DFT results

CsWCl6 [C2/c]; r2SCAN+U+rVV10; electrons per atom (filled shells, Cs 5p) 6.0; band centre from the valence band top (filled shells, Cs 5p) -6.66 eV; electrons per atom (filled shells, W 5d) 4.1; electrons per atom (filled shells, Cl 3p) 5.4; band centre from the valence band top (filled shells, Cl 3p) -2.47 eV
BiSnPd2 [Pmmn]; r2SCAN meta-GGA; unscreened plasma energy of free electrons 5.67 eV; least unscreened plasma energy over polarisations 5.21 eV; lowest plasmon 14.43 eV; plasmonic quality −ε1/ε2 at 633 nm 1.1; sunlight absorbed by an opaque piece 27 %; daylight through a 10 nm film 28 %
vacancy-ordered double perovskite PtCs2Cl6 [Fm-3m]; r2SCAN+rVV10; bulk modulus 16 GPa
Na2CoH5 [P4/mmm]; HSE06 hybrid DFT; calculated least direct gap 2.80 eV; calculated band gap with spin-orbit coupling 2.66 eV
PtNa2Br5 [Cmcm]; r2SCAN+rVV10; nearest neighbours (Pt–Br) 2.44 Å; nearest neighbours (Na–Br) 2.82 Å
orthorhombic InGdO3; r2SCAN meta-GGA; electron density of states mass 0.40 m_e; effective density of conduction states at 300 K 6.4e+18 per cm³; distance to the next conduction band of its spin 1.21 eV; hole mass 1.4 m_e; hole density of states mass 1.5 m_e; effective density of valence states at 300 K 4.7e+19 per cm³
AlGaBaO4 [C2]; r2SCAN meta-GGA; hole mass (at 17° from a) 1.9 m_e; hole mass (at 17° from the normal to the ab plane) 3.9 m_e; hole mass (along b) 12 m_e
RhNiRb2F6 [I4/mmm]; r2SCAN+U shifted to the HSE06 gap; onset of direct absorption at 1 per μm 3.05 eV; calculated onset above band gap 0.29 eV; onset of direct absorption at 10 per μm 3.07 eV; direct absorption at 589 nm 0.00 per μm; efficiency of an ideal solar cell 0.5 μm thick by direct absorption 2.3 %
Rb4O4Cl [P2/m]; r2SCAN+rVV10; hole mass (along b) 5.3 m_e; hole mass (along a) 18 m_e
Cu2Pt8Rh3 [P-1]; r2SCAN meta-GGA; resistivity times mean free path along worst axis 11.4 ×10⁻¹⁶ Ω m²
NpO2Br2 [I4/mmm]; r2SCAN+rVV10; largest spin moment within a sphere 1.14 μB
K2SnBi [Pbcm], 119Sn Mössbauer spectrum; r2SCAN+rVV10; isomer shift against CaSnO3 or SnO2 (Sn) 2.51 mm/s; quadrupole splitting (Sn) -1.00 mm/s; field gradient Vzz (Sn) 11.2 ×10²¹ V/m²; field gradient's asymmetry (Sn) 0.69